DFT results

formula & space group & case & method & computed largest energy gap near the Fermi level [eV] & computed E_LUMO − E_HOMO [eV] & net spin magnetisation per cell [μB] & largest atomic spin magnetic moment [μB] \\
\hline
orthorhombic lithium bisulfide (LiHS) & Ama2 & Pb_Li, substitution level 1/16 & HSE06@PBE & 2.379 & 1.040 & 1 & 0.151 \\